{"compound": "Li9NS3", "space_group": "Pm-3m, #221", "method": "r²SCAN", "formation energy [eV/atom]": -1.18}
{"compound": "CdP2", "space_group": "Pna21", "method": "r²SCAN", "density [g/cm³]": 4.13, "energy above competing phases [meV/atom]": -45, "cohesive energy [eV/atom]": 2.82, "experiment": "density 4.19 g/cm³ (α, single crystal, directly measured density)"}
{"compound": "SbAsSe3", "space_group": "Pnma, #62", "method": "HSE06, with r2SCAN's spin-orbit correction", "theoretical band gap in the cell [eV]": 0.89}
{"compound": "Y3Cu2", "space_group": "Cmmm", "method": "r²SCAN", "mass that the first step takes up as H2 [%]": 0.51}